First-principles data

Y4As2S3 in P-6m2, Hf substituting for Y (10-fold site), 1 in 12; DFT (r2SCAN) (remark: doubtful: it includes the strain energy of another functional's geometry); substitution energy 1.84 eV
R8 Si in R-3, substitutional germanium (site 2 of 2), substituted fraction x = 1/32; DFT-LDA (remark: doubtful: it includes the strain energy of another functional's geometry); substitution energy 0.17 eV
Ge3N4 in I-43d, substitutional carbon on the nitrogen site, substituted fraction x = 1/16; MS2 (remark: doubtful: it includes the strain energy of another functional's geometry); substitution energy 2.15 eV
CsKAgGaF6 in F-43m, substitutional rubidium on the cesium site, substituted fraction x = 1/4; rev-vdW-DF2 (remark: doubtful: it includes the strain energy of another functional's geometry); substitution energy 0.01 eV
SnSiS2Se2 in C2, substitutional bismuth on the silicon site, +3% biaxial strain in the (001) plane ({110} in the parent tetragonal cell), 1/5 doping; DFT (PBE) (remark: doubtful: it includes the strain energy of another functional's geometry); substitution energy 2.51 eV
TaNbN in P3m1, substitutional molybdenum on the tantalum site, substituted fraction x = 1/9; DFT (PBEsol); substitution energy 1.06 eV
δ-MoN in P63mc, W substituting for Mo (site 2 of 2), 1 in 16; DFT (r2SCAN); substitution energy 0.44 eV
Y3Sc4N7 in R3m, substitutional aluminum on the yttrium site (site 3 of 3), substituted fraction x = 1/9; DFT (r2SCAN); substitution energy 2.45 eV
Al2PAs in P-4m2, substitutional titanium on the aluminum site (next to 4 P), substituted fraction x = 1/16; DFT (r2SCAN); substitution energy 0.79 eV
YB6 in Pm-3m, substitutional lanthanum on the yttrium site, substituted fraction x = 1/8; DFT (r2SCAN); substitution energy -1.11 eV
Ga4Al3As7 in Cm, substitutional germanium on the aluminum site (site 2 of 3), substituted fraction x = 1/6; DFT (PBE) (remark: doubtful); substitution energy 1.49 eV
Cd5STe4 in Cm, substitutional bismuth on the tellurium site (site 1 of 4), substituted fraction x = 1/12; DFT-LDA (remark: doubtful: it includes the strain energy of another functional's geometry); substitution energy 1.77 eV
SrMg2FeH8 in P-3m1, substitutional bismuth on the magnesium site, substituted fraction x = 1/6; PW91 (remark: doubtful: it includes the strain energy of another functional's geometry); substitution energy 3.94 eV
β-NaS in P63/mmc, P substituting for S, under +1% of biaxial strain in the (0001) plane, 1 in 16; SevenNet-l3i5 (machine-learned potential); substitution energy 1.18 eV
zinc-blende InAs, substitutional lead on the indium site, substituted fraction x = 1/16; r2SCAN+rVV10 (remark: doubtful: it includes the strain energy of another functional's geometry); substitution energy 1.42 eV
Pt2SSe2Te in Pm, substitutional bismuth on the tellurium site, substituted fraction x = 1/4; PET-OMat-S (machine-learned potential) (remark: doubtful: it includes the strain energy of another functional's geometry); substitution energy 0.14 eV